Simulation summary

[LAK + Boltzmann transport with a constant mean free path] Y3WB7 (space group Cmcm), r2SCAN structure, axes a < c < b (remark: not checked against measurements): three-axis average of the transverse orbital MR at a field-mean free path product of 100 T nm = 7.2 %, three-axis average of the transverse orbital MR at a field-mean free path product of 1000 T nm = 190 %, orbital contribution to the longitudinal magnetoresistance at Bλ = 100 T nm, averaged over x, y and z = 3.5 %, orbital contribution to the longitudinal magnetoresistance at Bλ = 1000 T nm, averaged over x, y and z = 39 %
[LAK on r2SCAN geometries] InGaZnO4 (amorphous, low density, 5.53 g/cm³), O atom (bonded to 2 In and 1 Ga at 1.83 to 2.13 Å), defect-free, quenched sample 4 (remark: such values missed their lab check; a learned potential made the glass): nuclear quadrupole coupling constant C_Q of ¹⁷O = 5.47 MHz
[ωB97M(2)//PBE0-D3(BJ)] gas-phase reaction [Al(OMe)3]2 → 2 Al(OMe)3 (remark: not checked against measurements): enthalpy change of dissociation at 298 K = 262.5 kJ mol⁻¹
[r2SCAN+rVV10] rutile TiO2 with 2 Sc for Ti and 2 Ta for Ti in 8 formula units, lowest arrangement found, stress-free, space group Imma (remark: not checked against measurements): Sc effective coordination number = 6, greatest distance of any Sc atom from its ideal site = 0.00 Å, average Ta bond length = 1.972 Å, shortest Ta–ligand distance = 1.913 Å, Ta effective coordination number = 5.8, greatest distance of any Ta atom from its ideal site = 0.12 Å
[r2SCAN+rVV10//rev-vdW-DF2] AlBr2Cl adsorbed on Al-terminated γ-TiAl(110) (remark: the same calculation in rev-vdW-DF2 missed its lab check on binding energies; the slab's lower magnetic state isn't used): harmonic Gibbs free energy of adsorption at 10 Pa and 200 °C = -0.88 eV, harmonic Gibbs free energy of adsorption at 10 Pa and 300 °C = -0.61 eV, harmonic Gibbs free energy of adsorption at 10 Pa and 400 °C = -0.35 eV
[RPBE] a Si dangling bond (backed by three O) near the interface of SiO2 on Si(001) (model 4), 3.3 Å into the amorphous SiO2 from interface 1, total charge 0, reaction: Si• + H2 → Si-H + H (remark: one path at one site in one model; the products have a lower arrangement; the same calculation in HSE06 missed its lab check): final-state energy relative to the isolated neutral dangling bond and gas-phase H2 = 0.75 eV
[ωB97X-D3(BJ)] gaseous Se(SiMe3)⁻, singlet, anion of: (trimethylsilyl)selenium: Se–Si interatomic distance = 2.187 Å
[scalar-relativistic CCSD(T)] pair of neutral Zn and La atoms in vacuum, lowest electronic state found, classical scattering by the repulsive part of the potential, by centre-of-mass energy (remark: not checked against measurements; less sure, as one determinant describes the pair poorly): σMT(E = 100 eV) = 4.64 Å², σMT(E = 300 eV) = 2.88 Å², σMT(E = 1000 eV) = 1.63 Å², σMT(E = 3000 eV) = 0.864 Å²
[HSE06] diamond cubic silicon, zinc substitutional complexed with a nitrogen substitutional, charge 0, spin 1/2, about Cs symmetry, nucleus: Si with 4 Si at 2.35 to 2.36 Å, 3.84 Å from the atom with the most spin, mean of 2 alike: atomic spin population (Voronoi partitioning) = 0.017 electrons, net s-electron spin within the atom's projector augmented-wave sphere = 0.001 electrons, p-orbital spin population in the atom's PAW sphere = 0.007 electrons
[PBEsol] LaAlO3 crystallized in a perovskite lattice, (110) film at 0% biaxial strain, space group C2/c, pseudocubic axes a ≤ b, single domain at 0 K and fixed strain (remark: not checked against measurements; its symmetry isn't settled): out-of-plane dielectric constant between fields of ±1 MV/cm = 28.7, out-of-plane ΔP at 1 MV/cm = 2.46 μC cm⁻², electrostatic energy density stored at 1 MV/cm along the film normal = 1.24 J/cm³
[PBE0-D3(BJ)] gas-phase reaction BMe2(SiH3) → BMe2 + SiH3: r(B-Si), leaving ligand, reactant geometry = 2.031 Å, total WMBO to the leaving ligand = 0.98, relaxed stretching force constant of the bond being broken = 195 N/m, Σq_Bader over the atoms of the leaving ligand, reactant state = 0.48 e, electronic dissociation energy to unrelaxed fragments = 359 kJ mol⁻¹
[r2SCAN+rVV10] layered hexagonal (held flat) Al0.67Sc0.33N with B on 16.7% of the cation sites, clamped to the wurtzite phase's (0001) plane at 0% biaxial strain, one quasi-random Al24Sc16B8N48 cell (remark: not checked against measurements): total energy relative to the wurtzite-structure film = 206.8 meV per formula unit